Relaxed structures from a DFT study of interstitial O near the interface of amorphous HfO2 on amorphous SiO2

They can include metastable forms and reference structures, such as a clean host or a free molecule. Learned potentials proposed many of the starting structures, and made any amorphous part.

A periodic cell (Hf40O151Si35, charge -2), relaxed in r2SCAN:
226
Lattice="11 0 0 0 11 0 0 0 24.3671" pbc="T T T"
O 7.092 3.742 0.087
Si 8.013 2.393 0.227
Hf 8.123 7.386 0.215
O 0.7 8.73 0.223
Hf 3.247 10.811 0.253
O 1.269 3.27 0.494
O 6.947 1.3 0.897
Hf 4.366 7.668 0.906
O 9.365 2.821 1.059
Hf 10.625 4.634 1.113
Hf 10.768 10.284 1.078
O 1.488 0.359 1.197
O 8.78 5.761 1.347
O 6.292 8.051 1.272
O 9.081 8.763 1.468
Hf 7.273 10.112 1.504
O 9.037 0.274 1.666
O 3.906 0.914 1.861
O 3.344 9.276 1.863
Hf 2.262 2.257 2.124
O 0.652 5.952 2.232
O 4.387 3.354 2.421
O 3.507 6.727 2.462
Hf 5.76 1.938 2.689
O 0.445 9.072 2.692
O 5.732 10.75 2.848
O 7.479 3 2.907
O 0.395 2.026 3.05
Hf 9.33 1.743 3.127
O 2.081 3.993 3.146
Hf 7.965 4.984 3.123
O 9.887 4.201 3.2
Hf 1.719 7.63 3.189
O 7.661 9.375 3.378
O 6.009 5.497 3.479
Hf 3.647 10.493 3.498
Hf 3.944 5 3.581
Hf 9.599 8.815 3.609
O 2.528 1.083 3.945
O 10.018 10.815 3.94
Hf 0.461 5.035 4.231
O 8.339 6.754 4.214
O 7.875 0.86 4.401
O 10.943 7.221 4.419
O 2.752 8.794 4.47
O 5.32 1.639 4.622
O 2.213 6.072 4.664
Hf 6.555 10.303 4.818
Hf 1.067 1.865 5.105
O 9.991 2.249 5.179
O 4.568 10.257 5.234
O 3.988 3.933 5.33
O 7.634 4.435 5.322
O 6.103 8.31 5.337
Hf 6.614 6.376 5.371
O 4.545 6.345 5.542
O 1.344 3.814 5.63
O 9.308 9.024 5.629
Hf 9.259 0.221 5.932
O 10.22 5.202 5.943
O 0.409 0.197 6.034
Hf 4.121 8.391 6.097
Hf 9.861 7.181 6.233
Hf 4.483 2.22 6.33
Hf 8.999 3.571 6.461
Hf 2.806 5.183 6.534
O 2.516 1.685 6.661
O 7.31 10.602 6.667
O 7.967 6.679 6.975
O 8.406 1.772 7.093
O 0.48 7.912 7.208
O 2.77 9.769 7.344
O 4.952 0.574 7.507
O 3.177 7.019 7.45
Hf 0.783 9.938 7.486
O 5.988 2.874 7.606
O 3.459 3.726 7.946
O 5.088 8.741 7.885
O 9.761 10.41 7.86
O 0.048 2.992 7.968
O 1.279 5.436 8.001
Hf 6.863 0.921 8.154
O 5.679 5.74 8.296
O 8.799 4.233 8.388
Hf 1.841 2.218 8.504
O 0.943 0.428 8.899
Hf 7.727 5.993 8.878
Hf 1.758 7.284 8.89
Hf 4.04 10.373 8.894
Hf 5.141 3.93 9.186
Hf 10.789 4.596 9.155
O 9.716 6.482 9.189
Hf 4.874 7.396 9.336
O 3.41 1.325 9.485
O 3.182 8.592 9.65
O 0.437 8.866 9.572
O 6.138 10.424 9.557
O 8.428 1.137 9.659
O 6.934 7.585 9.8
Hf 10.053 10.853 9.795
O 3.448 6.042 9.96
O 5.968 2.186 10.113
O 6.917 4.585 10.19
O 1.37 3.507 10.27
O 0.9 6.164 10.5
Hf 7.962 2.894 10.606
O 9.054 9.273 10.666
Hf 10.347 7.628 10.835
O 9.823 3.714 10.86
O 3.994 3.73 10.963
Hf 7.044 9.348 10.957
O 10.697 0.92 11.298
O 5.119 8.349 11.308
O 3.933 10.644 11.268
Hf 4.208 1.725 11.365
Hf 2.523 5.071 11.44
Hf 0.25 2.653 11.88
O 8.93 6.628 11.914
Si 4.177 9.348 12.19
O 7.274 10.887 12.169
O 2.362 1.937 12.323
O 7.83 2.437 12.481
O 0.333 7.875 12.522
O 5.388 1.603 12.933
Si 6.944 1.193 13.047
O 0.992 4.392 12.974
O 3.441 5.917 13.008
O 7.231 8.222 13
O 2.895 8.748 12.976
Si 8.37 7.076 13.33
O 5.171 9.757 13.446
Si 1.851 1.492 13.826
O 0.335 1.994 13.804
O 1.974 10.919 14.013
Si 0.042 7.636 14.075
O 7.692 5.894 14.201
Si 6.132 8.682 14.157
O 9.626 4.175 14.262
O 9.441 7.838 14.289
Si 2.286 9.396 14.342
Si 0.221 4.598 14.42
Si 4.285 6.053 14.36
O 5.326 7.318 14.428
O 7.353 0.925 14.591
O 5.045 4.627 14.601
O 0.393 6.183 14.66
O 2.812 2.224 14.885
O 0.946 8.695 14.886
Si 8.391 4.773 15.144
O 7.013 9.39 15.326
O 3.366 9.321 15.546
O 7.206 3.823 15.75
O 3.431 6.293 15.741
Si 7.64 10.864 15.742
O 0.696 3.941 15.823
Si 5.59 3.931 15.963
O 9.21 10.963 16.17
O 4.941 2.476 16.298
Si 3.384 2.034 16.377
O 9.14 5.432 16.413
O 0.298 1.48 16.833
O 3.072 0.544 16.89
Si 3.362 9.973 17.019
O 6.89 0.296 17.102
Si 0.882 2.993 17.11
O 5.06 4.855 17.21
Si 4.173 6.226 17.186
Si 9.986 0.696 17.399
O 2.486 2.957 17.368
O 5.266 7.397 17.431
O 4.787 9.898 17.691
Si 8.908 5.734 17.971
O 2.383 9.115 17.972
O 7.56 6.543 18.136
O 9.147 1.843 18.217
Si 6.185 10.396 18.219
O 3.071 6.497 18.34
O 0.149 3.505 18.47
O 10.14 6.613 18.5
O 10.313 10.56 18.506
Si 6.413 7.534 18.567
O 7.009 9.041 18.557
O 8.703 4.367 18.797
Si 2.588 7.901 19.037
Si 9.68 3.124 19.075
O 5.979 0.27 19.538
O 1.181 7.63 19.702
Si 10.641 7.266 19.883
O 5.886 7.114 20.037
Si 9.9 10.248 20.047
O 3.637 8.388 20.186
O 9.861 8.646 20.232
O 8.441 10.824 20.428
Si 7.027 0.544 20.724
O 9.67 2.866 20.682
O 7.201 2.136 20.815
O 0.006 10.977 20.975
O 10.421 6.191 21.072
Si 4.731 7.575 21.083
Si 8.363 2.879 21.664
O 3.953 6.3 21.688
O 7.861 4.367 22.018
O 6.358 10.998 22.071
O 5.442 8.528 22.194
O 1.106 7.475 22.437
Si 0.514 0.367 22.46
O 1.056 1.91 22.484
Si 10.707 6.591 22.634
O 2.668 4.132 22.75
O 5.272 4.289 22.669
O 1.8 10.302 22.766
Si 3.928 5.176 22.879
Si 6.135 9.74 23.036
O 8.526 2.059 23.06
Si 6.753 4.696 23.178
O 9.491 7.47 23.181
Si 1.652 8.689 23.333
Si 2.035 2.802 23.456
O 10.46 0.025 23.594
O 10.864 5.334 23.638
O 6.835 6.236 23.565
O 3.195 8.62 23.801
O 7.512 9.36 23.801
O 3.167 1.758 23.953
O 3.982 5.977 24.271
O 5.21 10.214 24.29

A periodic cell (Hf40O151Si35, charge +2), relaxed in r2SCAN:
226
Lattice="11 0 0 0 11 0 0 0 24.3671" pbc="T T T"
O 7.011 3.657 0.112
Hf 8.095 7.353 0.125
Si 8.004 2.367 0.215
Hf 3.281 10.644 0.229
O 0.831 8.602 0.339
O 1.232 3.267 0.54
Hf 4.375 7.54 0.857
O 7.078 1.205 0.96
O 9.294 2.833 1.145
Hf 10.581 4.602 1.112
Hf 10.807 10.107 1.133
O 1.551 0.201 1.304
O 6.272 8.018 1.286
O 9.044 8.792 1.398
O 8.765 5.834 1.47
Hf 7.134 9.995 1.495
O 3.427 9.211 1.837
O 3.987 0.812 1.85
Hf 2.336 2.041 1.931
O 8.973 0.296 1.966
O 0.657 5.747 2.332
O 3.527 6.63 2.437
O 4.085 3.321 2.569
Hf 5.64 1.91 2.745
O 0.366 8.857 2.78
O 0.356 2.031 2.901
O 5.769 10.742 2.938
O 7.337 3.057 3.01
O 9.971 10.831 2.964
Hf 9.122 2.019 3.238
Hf 7.921 5.087 3.236
Hf 1.735 7.482 3.21
O 1.167 3.193 3.345
O 9.749 4.133 3.329
O 7.622 9.239 3.337
Hf 9.459 8.415 3.477
Hf 3.654 10.394 3.511
Hf 4.1 5.085 3.723
O 6.023 5.557 3.674
O 2.486 0.988 3.889
O 8.449 6.737 4.312
O 8.031 0.727 4.416
Hf 0.293 5.019 4.41
O 2.227 5.836 4.521
O 10.996 7.107 4.486
O 2.782 8.686 4.451
O 5.339 1.668 4.647
Hf 6.619 10.123 4.878
Hf 1.179 1.881 5.162
O 10.029 2.264 5.187
O 4.625 10.189 5.23
O 3.89 3.837 5.316
O 6.129 8.17 5.437
O 9.371 9.139 5.365
O 7.677 4.475 5.487
O 4.481 6.25 5.598
O 1.3 3.858 5.746
O 0.319 0.118 5.772
Hf 6.55 6.226 5.817
Hf 9.201 0.295 6.079
O 10.179 5.297 6.1
Hf 4.115 8.367 6.162
Hf 9.857 7.309 6.271
Hf 4.489 2.201 6.401
Hf 9.087 3.58 6.646
Hf 2.781 5.126 6.605
O 2.465 1.631 6.687
O 7.296 10.62 6.702
O 8.068 6.864 7.097
O 8.393 1.796 7.168
O 0.488 8.008 7.167
O 3.127 7.014 7.415
O 2.775 9.726 7.373
Hf 0.809 10.037 7.383
O 4.915 0.549 7.553
O 5.965 2.889 7.603
O 9.769 10.351 7.813
O 3.462 3.673 7.934
O 5.09 8.725 7.907
O 0.011 3.056 7.962
O 1.294 5.458 8.034
O 5.888 5.786 8.024
Hf 6.789 0.968 8.27
O 8.792 4.245 8.512
Hf 1.833 2.246 8.596
O 0.867 0.496 8.773
Hf 1.704 7.369 8.823
Hf 7.827 6.069 8.986
Hf 4.05 10.325 8.975
Hf 10.831 4.622 9.244
O 9.836 6.504 9.222
Hf 5.133 4.01 9.261
Hf 4.932 7.365 9.374
O 3.354 1.262 9.506
O 0.462 8.947 9.547
O 6.116 10.442 9.61
O 8.44 1.169 9.678
O 3.208 8.463 9.669
O 6.961 7.618 9.825
Hf 10.049 10.861 9.795
O 3.816 5.771 9.892
O 5.982 2.217 10.053
O 6.866 4.672 10.207
O 1.379 3.511 10.277
O 1.085 6.247 10.508
Hf 7.967 2.953 10.617
O 9.077 9.28 10.669
O 9.845 3.723 10.903
Hf 10.438 7.697 10.894
O 3.993 3.629 11.003
Hf 7.069 9.359 11.048
O 10.812 0.915 11.217
O 5.136 8.316 11.298
O 3.9 10.565 11.261
Hf 4.18 1.655 11.419
Hf 2.607 5.056 11.474
O 8.995 6.65 11.864
Hf 0.255 2.634 11.957
Si 4.196 9.293 12.219
O 7.383 10.93 12.155
O 2.361 1.888 12.343
O 7.84 2.479 12.474
O 0.378 7.937 12.567
O 5.43 1.559 12.905
O 1.091 4.36 12.976
O 3.527 5.924 12.97
O 7.295 8.212 12.982
O 2.956 8.685 13.045
Si 7 1.206 13.063
Si 8.426 7.046 13.308
O 5.262 9.742 13.389
O 0.342 1.923 13.82
Si 1.87 1.437 13.866
O 2.027 10.868 14.009
O 7.739 5.839 14.12
Si 0.091 7.64 14.124
O 9.703 4.173 14.219
Si 6.195 8.669 14.161
O 9.482 7.788 14.293
Si 0.291 4.595 14.433
Si 4.351 6.043 14.354
O 5.392 7.307 14.403
Si 2.344 9.36 14.406
O 7.418 0.925 14.589
O 5.086 4.609 14.569
O 0.486 6.176 14.635
O 2.826 2.197 14.896
O 0.991 8.682 14.953
Si 8.435 4.738 15.1
O 7.07 9.385 15.312
O 3.442 9.313 15.589
O 7.248 3.79 15.697
O 3.48 6.295 15.713
O 0.736 3.918 15.824
Si 7.662 10.866 15.761
Si 5.633 3.916 15.941
O 9.213 10.95 16.238
O 4.972 2.469 16.275
Si 3.421 2.024 16.391
O 9.157 5.418 16.373
O 3.114 0.533 16.902
O 0.321 1.469 16.856
O 6.822 0.288 17.064
Si 0.919 2.979 17.125
Si 3.376 9.964 17.07
O 5.114 4.857 17.177
Si 4.222 6.226 17.163
Si 10.021 0.682 17.445
O 2.522 2.948 17.378
O 5.318 7.399 17.395
O 4.755 9.866 17.834
Si 8.932 5.713 17.936
O 2.352 9.1 17.975
O 7.614 6.559 18.138
Si 6.185 10.397 18.228
O 9.175 1.816 18.274
O 3.118 6.499 18.319
O 0.178 3.506 18.476
O 10.189 6.562 18.466
Si 6.453 7.544 18.54
O 7.042 9.056 18.552
O 10.37 10.555 18.561
O 8.719 4.353 18.776
Si 2.591 7.879 19.022
Si 9.711 3.128 19.076
O 6.033 0.303 19.535
O 1.208 7.57 19.73
Si 10.661 7.215 19.849
O 5.904 7.119 20.012
Si 9.913 10.188 20.068
O 3.619 8.367 20.202
O 9.87 8.583 20.229
O 8.473 10.79 20.48
Si 7.068 0.539 20.723
O 9.713 2.901 20.702
O 7.243 2.125 20.878
Si 4.732 7.542 21.039
O 10.429 6.136 21.057
O 10.998 10.863 21.081
Si 8.416 2.884 21.674
O 3.97 6.258 21.671
O 7.881 4.355 22.087
O 6.371 10.981 22.069
O 5.431 8.476 22.204
Si 0.481 0.299 22.538
O 1.11 7.4 22.478
O 1.04 1.835 22.56
O 5.248 4.214 22.649
Si 10.702 6.525 22.601
O 2.642 4.064 22.737
Si 3.909 5.114 22.823
O 1.794 10.245 22.883
Si 6.141 9.704 22.982
O 8.612 2.075 23.096
Si 6.712 4.622 23.184
O 9.509 7.429 23.176
Si 1.677 8.596 23.357
Si 1.984 2.787 23.482
O 6.775 6.155 23.641
O 10.814 5.293 23.668
O 10.464 10.976 23.729
O 3.242 8.556 23.782
O 7.493 9.293 23.789
O 3.064 1.76 24.173
O 3.938 5.879 24.246
O 5.256 10.205 24.289

A periodic cell (Hf40O151Si35, charge +2), relaxed in r2SCAN:
226
Lattice="11 0 0 0 11 0 0 0 24.3671" pbc="T T T"
Hf 8.133 7.283 0.112
O 7.795 0.881 0.302
Hf 3.311 10.636 0.28
O 1.294 3.29 0.547
O 0.916 8.544 0.479
Hf 4.307 7.457 0.9
O 9.424 2.857 1.119
Hf 10.654 4.621 1.15
Hf 10.813 10.165 1.183
O 1.601 0.204 1.332
O 6.204 7.877 1.317
O 8.974 8.858 1.412
O 8.793 5.868 1.536
Hf 7.008 9.785 1.535
O 7.314 0.914 1.693
O 4.028 0.817 1.887
O 3.434 9.196 1.872
Hf 2.372 2.056 1.964
O 9.86 0.328 2.445
O 0.676 5.798 2.351
O 3.437 6.595 2.464
O 4.113 3.316 2.629
Hf 5.624 1.894 2.888
O 0.406 2.089 2.925
O 0.254 8.971 2.885
O 7.289 3.101 2.989
O 5.669 10.631 3.05
Hf 9.113 1.964 3.19
Hf 1.648 7.53 3.215
O 9.765 4.145 3.321
Hf 7.906 5.051 3.277
O 1.241 3.266 3.358
O 7.548 9.156 3.371
Hf 9.376 8.34 3.475
Hf 3.623 10.368 3.561
O 6.001 5.566 3.706
Hf 4.072 5.095 3.771
O 2.519 1.016 3.919
O 8.032 0.646 4.383
Hf 0.285 5.018 4.433
O 8.405 6.714 4.383
O 10.943 7.099 4.468
O 2.739 8.666 4.48
O 2.189 5.862 4.57
O 5.385 1.643 4.77
Hf 6.567 10.085 4.927
Hf 1.155 1.89 5.148
O 9.994 2.248 5.171
O 3.842 3.812 5.335
O 9.331 9.135 5.328
O 4.569 10.172 5.308
O 7.666 4.454 5.5
O 6.086 8.146 5.471
O 4.457 6.219 5.628
O 0.293 0.117 5.746
O 1.255 3.848 5.789
Hf 6.532 6.202 5.843
Hf 9.172 0.292 6.063
O 10.159 5.308 6.117
Hf 4.08 8.343 6.193
Hf 9.817 7.312 6.278
Hf 4.441 2.198 6.464
Hf 2.746 5.113 6.629
O 2.42 1.611 6.703
Hf 9.092 3.563 6.654
O 7.271 10.617 6.728
O 8.042 6.869 7.12
O 0.467 8.006 7.147
O 8.363 1.792 7.159
O 2.74 9.689 7.413
Hf 0.783 10.038 7.355
O 3.123 6.989 7.455
O 4.883 0.541 7.588
O 5.936 2.883 7.641
O 9.746 10.323 7.789
O 5.067 8.718 7.929
O 10.975 3.052 7.975
O 3.434 3.656 7.956
O 5.878 5.772 8.04
O 1.267 5.461 8.052
Hf 6.765 0.961 8.279
O 8.77 4.239 8.519
Hf 1.8 2.23 8.605
O 0.824 0.489 8.753
Hf 1.677 7.383 8.82
Hf 7.812 6.061 9.002
Hf 4.02 10.309 9.003
O 9.82 6.502 9.228
Hf 5.119 4.007 9.287
Hf 10.806 4.62 9.254
Hf 4.914 7.355 9.39
O 3.314 1.242 9.524
O 0.438 8.955 9.535
O 6.091 10.438 9.626
O 8.418 1.163 9.671
O 3.187 8.442 9.702
O 6.943 7.607 9.841
Hf 10.025 10.849 9.771
O 3.824 5.747 9.9
O 5.96 2.205 10.083
O 6.854 4.661 10.229
O 1.363 3.51 10.27
O 1.078 6.27 10.519
Hf 7.954 2.942 10.628
O 9.053 9.273 10.65
O 9.832 3.706 10.909
Hf 10.433 7.713 10.892
O 3.975 3.613 11.018
Hf 7.053 9.356 11.05
O 10.793 0.895 11.199
O 5.125 8.305 11.313
O 3.885 10.551 11.279
Hf 4.188 1.641 11.421
Hf 2.597 5.052 11.467
Hf 0.254 2.605 11.941
O 9.01 6.655 11.869
Si 4.186 9.278 12.235
O 7.379 10.924 12.16
O 2.353 1.863 12.324
O 7.831 2.472 12.487
O 0.348 8.045 12.563
O 5.424 1.543 12.924
O 1.086 4.359 12.914
O 3.527 5.909 12.964
O 7.293 8.218 12.979
Si 6.997 1.195 13.074
O 2.96 8.659 13.073
Si 8.429 7.059 13.304
O 5.257 9.737 13.4
O 0.352 1.908 13.807
Si 1.881 1.418 13.85
O 2.035 10.851 14.015
O 7.734 5.842 14.091
Si 0.082 7.685 14.111
O 9.713 4.183 14.183
Si 6.194 8.663 14.162
Si 4.359 6.031 14.341
O 9.473 7.803 14.302
Si 0.299 4.624 14.358
O 5.398 7.297 14.4
Si 2.355 9.349 14.43
O 0.494 6.201 14.546
O 7.431 0.908 14.597
O 5.106 4.603 14.558
O 2.868 2.171 14.859
O 0.998 8.68 14.981
Si 8.452 4.757 15.067
O 7.07 9.368 15.319
O 3.464 9.309 15.606
O 7.282 3.807 15.69
O 0.814 3.93 15.705
O 3.488 6.282 15.701
Si 7.69 10.84 15.758
Si 5.664 3.921 15.928
O 9.256 10.891 16.202
O 5.01 2.47 16.262
O 9.192 5.486 16.304
Si 3.459 2.017 16.357
O 0.368 1.471 16.765
O 3.132 0.538 16.891
Si 0.963 2.992 17.002
O 6.877 0.274 17.076
Si 3.402 9.971 17.085
O 5.151 4.872 17.162
Si 4.231 6.223 17.15
O 2.552 2.962 17.317
Si 10.078 0.673 17.367
O 5.291 7.427 17.41
Si 8.929 5.756 17.866
O 4.77 9.921 17.873
O 2.379 9.091 17.977
O 9.196 1.831 18.118
O 7.617 6.61 18.061
O 0.171 3.588 18.281
O 3.115 6.467 18.299
Si 6.216 10.422 18.255
O 10.184 6.55 18.475
Si 6.449 7.556 18.536
O 10.458 10.61 18.538
O 8.669 4.354 18.622
O 7.035 9.065 18.595
Si 9.721 3.17 18.863
Si 2.607 7.853 19.006
O 6.11 0.35 19.555
O 1.231 7.535 19.724
Si 10.681 7.21 19.846
O 5.93 7.084 20.008
Si 10.005 10.207 20.039
O 3.641 8.329 20.178
O 9.92 8.602 20.186
O 8.567 10.812 20.44
O 9.819 2.975 20.473
Si 7.162 0.527 20.74
O 7.363 2.102 20.958
Si 4.747 7.513 21.025
O 10.452 6.156 21.076
O 0.082 10.843 21.085
Si 8.595 2.975 21.503
O 4.004 6.225 21.671
O 7.944 4.399 21.912
O 6.489 10.922 22.076
O 5.407 8.479 22.177
O 1.14 7.409 22.527
Si 0.521 0.271 22.561
O 1.096 1.8 22.589
O 5.307 4.172 22.602
Si 10.739 6.532 22.62
O 2.697 4.022 22.719
Si 3.966 5.066 22.805
O 9.14 2.286 22.887
Si 6.152 9.662 22.981
O 1.813 10.212 22.961
Si 6.803 4.539 23.064
O 9.558 7.451 23.198
Si 2.036 2.766 23.498
Si 1.7 8.57 23.459
O 6.881 6.031 23.636
O 10.822 5.298 23.687
O 10.477 10.939 23.727
O 3.285 8.531 23.816
O 7.439 9.127 23.798
O 3.115 1.752 24.202
O 7.186 3.449 24.243
O 3.993 5.804 24.243
Si 8.416 2.401 24.311
O 5.311 10.226 24.306

A periodic cell (Hf40O151Si35, charge +1, net moment 1 μB), relaxed in r2SCAN:
226
Lattice="11 0 0 0 11 0 0 0 24.3671" pbc="T T T"
O 7.02 3.661 0.097
Hf 8.09 7.342 0.126
Si 8.008 2.366 0.206
Hf 3.272 10.7 0.249
O 0.786 8.613 0.327
O 1.213 3.265 0.554
O 7.074 1.205 0.936
Hf 4.351 7.563 0.869
O 9.305 2.816 1.124
Hf 10.604 4.607 1.136
Hf 10.802 10.128 1.144
O 1.539 0.206 1.295
O 6.257 8.008 1.27
O 9.03 8.774 1.383
O 8.755 5.83 1.468
Hf 7.122 9.987 1.484
O 3.963 0.839 1.87
O 3.411 9.22 1.855
O 8.94 0.256 1.977
Hf 2.253 2.071 2.028
O 0.672 5.799 2.313
O 3.52 6.639 2.449
O 4.162 3.341 2.543
Hf 5.657 1.927 2.726
O 0.371 8.868 2.777
O 0.28 1.809 2.928
O 5.778 10.75 2.926
O 7.367 3.054 2.986
O 9.891 10.717 2.971
Hf 9.187 2.006 3.214
Hf 7.926 5.061 3.232
Hf 1.742 7.51 3.228
O 9.797 4.143 3.286
O 7.597 9.21 3.321
O 1.519 3.431 3.432
Hf 9.452 8.409 3.46
Hf 3.677 10.411 3.517
Hf 4.077 5.062 3.709
O 6.015 5.536 3.659
O 2.516 0.977 3.914
O 8.418 6.732 4.318
O 8.052 0.729 4.41
Hf 0.362 5.007 4.384
O 10.98 7.107 4.465
O 2.784 8.716 4.477
O 5.351 1.68 4.637
O 2.24 5.901 4.577
Hf 6.643 10.132 4.865
Hf 1.167 1.973 5.067
O 10.017 2.315 5.195
O 4.655 10.194 5.233
O 3.896 3.856 5.33
O 6.15 8.184 5.441
O 9.361 9.137 5.352
O 7.678 4.465 5.464
O 4.503 6.269 5.603
O 0.31 0.165 5.7
O 1.29 3.885 5.834
Hf 6.564 6.239 5.767
Hf 9.205 0.328 6.068
O 10.187 5.297 6.076
Hf 9.861 7.304 6.249
Hf 4.134 8.371 6.157
Hf 4.482 2.196 6.38
O 2.459 1.64 6.649
Hf 9.087 3.607 6.628
Hf 2.788 5.146 6.616
O 7.309 10.632 6.702
O 8.073 6.84 7.087
O 8.397 1.815 7.169
O 0.484 8.043 7.154
Hf 0.833 10.082 7.274
O 3.154 7.027 7.445
O 2.787 9.723 7.362
O 4.915 0.554 7.549
O 5.957 2.889 7.599
O 9.805 10.352 7.778
O 3.458 3.681 7.944
O 5.101 8.741 7.908
O 0.009 3.057 7.997
O 1.286 5.497 8.042
O 5.878 5.783 8.047
Hf 6.793 0.972 8.257
Hf 1.839 2.251 8.544
O 8.799 4.25 8.513
O 0.899 0.478 8.719
Hf 1.69 7.41 8.811
Hf 7.817 6.061 8.977
Hf 4.042 10.336 8.966
Hf 10.839 4.634 9.245
O 9.825 6.508 9.24
Hf 5.14 4.011 9.255
Hf 4.925 7.37 9.358
O 3.351 1.273 9.503
O 0.445 8.955 9.581
O 6.113 10.448 9.609
O 8.449 1.141 9.668
O 3.204 8.479 9.673
O 6.955 7.613 9.825
Hf 10.092 10.823 9.758
O 3.823 5.775 9.906
O 5.988 2.212 10.052
O 6.88 4.655 10.208
O 1.397 3.531 10.273
O 1.09 6.271 10.508
Hf 7.984 2.932 10.597
O 9.074 9.278 10.664
O 9.853 3.72 10.903
Hf 10.43 7.691 10.901
O 4.005 3.635 11.009
Hf 7.069 9.362 11.027
O 10.844 0.916 11.164
O 5.135 8.322 11.297
O 3.899 10.574 11.261
Hf 4.192 1.662 11.402
Hf 2.61 5.064 11.453
Hf 0.275 2.63 11.92
O 8.99 6.647 11.887
Si 4.189 9.296 12.209
O 7.368 10.911 12.173
O 2.374 1.886 12.34
O 7.85 2.46 12.459
O 0.366 7.936 12.581
O 5.431 1.565 12.906
O 1.074 4.36 12.97
O 3.515 5.925 12.973
O 7.282 8.213 12.987
O 2.942 8.688 13.03
Si 6.999 1.203 13.059
Si 8.414 7.052 13.321
O 5.238 9.742 13.399
O 0.336 1.923 13.793
Si 1.862 1.434 13.85
O 1.999 10.863 14.006
O 7.724 5.848 14.14
Si 0.077 7.633 14.133
O 9.681 4.17 14.226
Si 6.18 8.672 14.157
O 9.469 7.793 14.311
Si 0.274 4.585 14.42
Si 4.339 6.044 14.352
O 5.38 7.308 14.412
Si 2.329 9.356 14.392
O 7.415 0.932 14.593
O 5.075 4.61 14.574
O 0.463 6.166 14.642
O 2.813 2.185 14.894
O 0.989 8.669 14.96
Si 8.423 4.742 15.109
O 7.053 9.389 15.313
O 3.431 9.316 15.573
O 7.235 3.793 15.708
O 3.465 6.29 15.713
O 0.722 3.905 15.812
Si 7.657 10.865 15.757
Si 5.619 3.914 15.942
O 9.211 10.937 16.233
O 4.958 2.465 16.275
Si 3.406 2.019 16.387
O 9.149 5.417 16.382
O 3.1 0.53 16.907
O 0.312 1.459 16.856
O 6.835 0.287 17.074
Si 0.904 2.973 17.116
Si 3.37 9.96 17.055
O 5.094 4.85 17.181
Si 4.2 6.217 17.165
Si 10.011 0.673 17.443
O 2.507 2.945 17.373
O 5.288 7.393 17.412
O 4.758 9.866 17.799
Si 8.913 5.712 17.943
O 2.354 9.092 17.965
O 7.584 6.544 18.128
Si 6.181 10.39 18.224
O 9.162 1.813 18.259
O 3.089 6.482 18.316
O 0.16 3.504 18.463
O 10.158 6.57 18.483
Si 6.432 7.534 18.549
O 7.026 9.044 18.555
O 10.355 10.553 18.567
O 8.701 4.348 18.775
Si 2.58 7.872 19.016
Si 9.695 3.122 19.067
O 6.008 0.288 19.534
O 1.19 7.581 19.716
Si 10.648 7.219 19.864
O 5.894 7.109 20.024
Si 9.898 10.194 20.079
O 3.613 8.357 20.189
O 9.861 8.589 20.245
O 8.447 10.782 20.472
Si 7.043 0.53 20.724
O 9.695 2.892 20.689
O 7.223 2.117 20.861
Si 4.717 7.536 21.046
O 10.436 6.136 21.067
O 10.969 10.888 21.089
Si 8.396 2.878 21.662
O 3.951 6.251 21.669
O 7.854 4.349 22.058
O 6.345 10.977 22.068
O 5.404 8.48 22.203
O 1.103 7.427 22.473
Si 0.456 0.318 22.552
O 1.013 1.855 22.57
Si 10.705 6.535 22.615
O 5.229 4.215 22.659
O 2.622 4.073 22.756
Si 3.891 5.118 22.837
O 1.769 10.267 22.881
Si 6.121 9.701 22.99
O 8.598 2.073 23.077
Si 6.701 4.621 23.175
O 9.493 7.429 23.164
Si 1.658 8.624 23.365
Si 1.973 2.787 23.502
O 6.771 6.156 23.615
O 10.824 5.31 23.681
O 10.434 10.995 23.735
O 3.219 8.585 23.796
O 7.481 9.285 23.774
O 3.061 1.761 24.154
O 3.925 5.901 24.247
O 5.248 10.203 24.301
